At the PET-MAD-S 1.6+D3(BJ) (machine-learned potential) level, elpasolite Cs2F6NaY shows a B0 of 40 GPa.
According to revPBE, an ultrathin sheet of Ga2SSe (+2% biaxial strain in its plane) (remark: doubtful) has an IP of 6.12 eV.